First-principles data

DFT (r2SCAN) gives Sc2HfCu [P4/mmm] (+0.5% uniaxial strain along [001]) a mean transverse strain of -0.156 %.

DFT (r2SCAN) predicts that tetragonal WO3 [P4/ncc] (-1.5% uniaxial strain along [110]) has a mean transverse strain of -0.131 %.

HSE06+D3 predicts that rhombohedral WS2 (-2.4% uniaxial strain along [1-100]) has a mean transverse strain of 0.507 %.

DFT (r2SCAN) predicts that CaPd2Sn [R-3m] (+3% uniaxial strain along [1-100]) has a mean transverse strain of -1.205 %.

DFT (r2SCAN) gives Nb3Co2Cu [P-3m1] (-1% uniaxial strain along [11-20]) a mean transverse strain of 0.334 %.

DFT (r2SCAN) predicts that Ta4N3 [I4/mmm] (+0.8% uniaxial strain along [001]) has a mean transverse strain of -0.164 %.

r²SCAN+D3(BJ) gives 1T-VS2 (-1.2% uniaxial strain along [11-20]) a mean transverse strain of 0.246 %.

DFT (r2SCAN) gives YSc2InN4 [I4/mmm] (+2% uniaxial strain along [110]) a mean transverse strain of -0.424 %.

hybrid DFT (HSE06) predicts that NaAg4Cl5 [I4/mmm] (-0.75% uniaxial strain along [001]) has a mean transverse strain of 0.283 %.

hybrid DFT (HSE06) gives SrCO3 [R3m] (+1.5% uniaxial strain along [0001]) a mean transverse strain of -0.219 %.

DFT (r2SCAN) predicts that ordered CaCuP0.5As0.5 [P-6m2] (+0.8% uniaxial strain along [1-100]) has a mean transverse strain of -0.191 %.

DFT (r2SCAN) gives ordered In0.5Ga0.5P0.25As0.75 [P3m1] (+3.6% uniaxial strain along [0001]) a mean transverse strain of -0.620 %.

DFT (r2SCAN) gives BaCu3O4 [Cmmm] (+3% uniaxial strain along [001]) a mean transverse strain of -0.244 %.

DFT (r2SCAN) predicts that 8H-SiC (+1.5% uniaxial strain along [1-100]) has a mean transverse strain of -0.199 %.

DFT (r2SCAN) gives hexagonal FeGe (-3.6% uniaxial strain along [1-100]) a mean transverse strain of 0.883 %.

DFT (r2SCAN) gives In6WO12 [R-3] (-3.6% uniaxial strain along [0001]) a mean transverse strain of 1.281 %.